Simulation summary

- the gas-phase reaction AlEt3(C2H4) → AlEt3 + C2H4: ωB97M(2)//PBE0-D3(BJ) (remark: this method missed its lab check; a ligand is only loosely held) bond dissociation enthalpy at 298 K 32.7 kJ/mol
- the gas-phase reaction BiMe2I → BiMe2 + I: ωB97M-V//PBE0-D3(BJ) (remark: not checked against measurements) bond dissociation enthalpy at 298 K 208.5 kJ/mol, Gibbs energy of reaction at 298 K and 1 bar 172 kJ/mol, Gibbs energy of reaction at 500 K and 1 bar 146 kJ/mol, Gibbs energy of reaction at 700 K and 1 bar 121 kJ/mol
- gas-phase reaction SiCl2(PH3) → SiCl2 + PH3: CCSD(T)//PBE0-D3(BJ) (remark: not checked against measurements) bond dissociation enthalpy at 298 K 27.2 kJ/mol
- the gas-phase reaction TiF(NMe2)3 → TiF(NMe2)2 + NMe2: r2SCAN-D4//PBE0-D3(BJ) (remark: not checked against measurements) bond dissociation enthalpy at 298 K 321.5 kJ/mol
- gas-phase reaction Sr(OEt)2 → Sr(OEt) + OEt: ωB97M-V//PBE0-D3(BJ) (remark: not checked against measurements) bond dissociation enthalpy at 298 K 379.7 kJ/mol, Gibbs energy of reaction at 298 K and 1 bar 334 kJ/mol, Gibbs energy of reaction at 500 K and 1 bar 300 kJ/mol, Gibbs energy of reaction at 700 K and 1 bar 266 kJ/mol
- gas-phase reaction Zr(NH2)(OMe)3 → Zr(OMe)3 + NH2: CCSD(T)//PBE0-D3(BJ) (remark: not checked against measurements) bond dissociation enthalpy at 298 K 402.2 kJ/mol
- gas-phase reaction AlCl2(NH2) → AlCl(NH2) + Cl: ωB97M(2)//PBE0-D3(BJ) (remark: not checked against measurements) bond dissociation enthalpy at 298 K 493.4 kJ/mol
- gas-phase reaction AlH2(OMe) → AlH2 + OMe: CCSD(T)//PBE0-D3(BJ) (remark: not checked against measurements) bond dissociation enthalpy at 298 K 487.4 kJ/mol
- the gas-phase reaction Hf(NMe2)3(OtBu) → Hf(NMe2)3 + OtBu: PBE0-D3(BJ) (remark: not checked against measurements) bond dissociation enthalpy at 298 K 494.4 kJ/mol, reaction entropy at 298 K and 1 bar 172 J/(mol K)
- the gas-phase reaction SiMe3(NC4H8) → SiMe2(NC4H8) + Me, NC4H8: pyrrolidino: ωB97M-V//PBE0-D3(BJ) bond dissociation enthalpy at 298 K 387.8 kJ/mol, Gibbs energy of reaction at 298 K and 1 bar 339 kJ/mol, Gibbs energy of reaction at 500 K and 1 bar 305 kJ/mol, Gibbs energy of reaction at 700 K and 1 bar 272 kJ/mol
- gas-phase reaction Ir(C5Me5)(chd) → Ir(chd) + C5Me5, chd: 1,3-cyclohexadiene: ωB97M(2)//PBE0-D3(BJ) (remark: not checked against measurements) bond dissociation enthalpy at 298 K 564.9 kJ/mol
- gas-phase reaction BaMe2 → BaMe + Me: PBE0-D3(BJ) (remark: not checked against measurements) bond dissociation enthalpy at 298 K 190.7 kJ/mol, reaction entropy at 298 K and 1 bar 112 J/(mol K)
- the gas-phase reaction HfEt(NMe2)3 → Hf(NMe2)3 + Et: ωB97M(2)//PBE0-D3(BJ) (remark: not checked against measurements) bond dissociation enthalpy at 298 K 314.8 kJ/mol
- gas-phase reaction NiCl2(C2H4) → NiCl2 + C2H4: ωB97M(2)//PBE0-D3(BJ) (remark: this method missed its lab check) bond dissociation enthalpy at 298 K 65.4 kJ/mol
- gas-phase reaction VOBr3 → VOBr2 + Br: ωB97M(2)//PBE0-D3(BJ) bond dissociation enthalpy at 298 K 298.3 kJ/mol
- gas-phase reaction Ga(NH2)(NMe2)2 → Ga(NH2)(NMe2) + NMe2: PBE0-D3(BJ) (remark: not checked against measurements) bond dissociation enthalpy at 298 K 294.5 kJ/mol, reaction entropy at 298 K and 1 bar 195 J/(mol K)